DFT results

[r2SCAN+D3(BJ)] ZrSn2S6 (C2/m, No. 12): V/N = 23.1 Å³ per atom